Computed values

| Crystal | System | Functional | Remark | Result |
|---|---|---|---|---|
| α-cristobalite SiO2(101) with 4.9 F per nm² | etch step (*O)3SiF + ClF3(g) → (*O)2SiF2 + *OClF2 (ClF3 breaking the Si-O back bond), 1.63 nm² cell | HSE06-D3(BJ)//r2SCAN+rVV10 with a ωB97M-V cluster correction | not checked against measurements | ΔE_ads prior to reaction (< 0 when bound) -0.23 eV |
| Si(111) with a single hydrogen atom chemisorbed on each first-layer silicon atom | etch step (*Si)3Si• + NF3(g) → (*Si)3SiF + NF2(g) (the dangling bond taking F from NF3), 1.15 nm² cell | r2SCAN+rVV10 | not checked against measurements | ΔE_ads prior to reaction (< 0 when bound) -0.17 eV; ΔE (separated reactants → separated products) -3.25 eV; energy of reaction from infinitely separated reactants to surface-bound products prior to desorption -3.38 eV; desorption energy of the gas-phase product 0.14 eV |
| bare a-HfO2 slab | ligand transfer O* + CCl4 → O-CCl3* + Cl*, which hands Cl to a top Hf atom (originally bonded to 5 O), 1.19 nm² cell | rev-vdW-DF2//r2SCAN+rVV10 | not checked against measurements; one patch of a glass that a learned potential made | ΔE_ads before reaction (negative if bound) -0.72 eV; energy change from the separated reactants to the product -1.69 eV |
| clean Si0.5Ge0.5(001)-(2×1), coherently strained to the Si lattice constant (−2.0%) | reaction SiH3CH3(g) → SiH2CH3* + H* (dissociative adsorption) at the two atoms of one dimer (bare Ge and bare Ge), 2.36 nm² cell | r2SCAN+rVV10 | not checked against measurements; one random arrangement of the alloy | adsorption energy of the reactant before it reacts (negative values mean binding) -0.52 eV; energy change on going from the separated reactants to the product -1.62 eV |
| β-phase Si3N4 (0001) surface functionalized with NH2 at 6.0 groups/nm² and NH at 6.0 groups/nm² | etch step (*N)2SiF2 + H2S(g) → (*N)SiF2(SH) + *NH (H2S breaking the Si-N back bond; once the site has reacted with 1 HF; the site also has a dative bond to *NH2), 1.50 nm² cell | HSE06-D3(BJ)//r2SCAN+rVV10 | not checked against measurements | ΔE_ads prior to reaction (< 0 when bound) -0.42 eV; E_rxn (product minus isolated reactants) 0.09 eV |
| Ge(111) terminated with one Cl per outermost Ge atom | etch step (*Ge)3GeCl + H(g) → (*Ge)2GeHCl + *Ge• (H• breaking the Ge-Ge back bond), 1.25 nm² cell | HSE06-D3(BJ)//r2SCAN+rVV10 | not checked against measurements | ΔE_ads before reaction (negative if bound) -0.02 eV |
| (01-12) surface of α-AlF3 at its hexacoordinate site | ligand transfer F* + Hhfac → hfac* + HF, which hands hfac to a top Al atom (originally bonded to 6 F), 1.92 nm² cell | r2SCAN+rVV10 | not checked against measurements | ΔE_ads before reaction (negative if bound) -1.89 eV; ΔE_rxn (separated reactants → separated products) -1.02 eV; energy change from the separated reactants to the products as adsorbed, desorption not included -2.19 eV; product desorption energy 1.17 eV; energy of reaction from isolated reactants to desorbed products, with the surface in its most stable structure found -1.24 eV |